C₁₅H₁₇AuBrN₅ in #2; r²SCAN+rVV10; hole mass (at 19° from [111]) 1.5 m_e; hole mass (at 8° from [01−1]) 6.8 m_e; hole mass (at 6° from a) 11 m_e